Computed values

TaSn3S8 in C2/m, As substituting for S (site 3 of 4), 1 in 24 / HSE06+D3(BJ) / electronic DOS in a window of about ±0.4 eV centered on the Fermi energy: 0.122 states/eV per atom
Sc4AuZn3 in P4/mmm, Mg substituting for Zn (site 3 of 3), 1 in 12 / HSE06 / electronic DOS in a window of about ±0.4 eV centered on the Fermi energy: 0.458 states/eV per atom
InCu4Mn in P63mc, no. 186, neutral Cu-on-Mn antisite (Cu_Mn), calculated in a cell of 36 atoms / HSE06 / electronic DOS in a window of about ±0.4 eV centered on the Fermi energy: 0.255 states/eV per atom / spin polarization near EF: 3.80 % / net μ_spin per cell: 21 μB / largest local spin magnetic moment μ_spin: 4.482 μB
PdNbSi in Pnma, no. 62, vanadium substitutional on Nb, 25% V-doped / TM / electronic DOS in a window of about ±0.4 eV centered on the Fermi energy: 0.616 states/eV per atom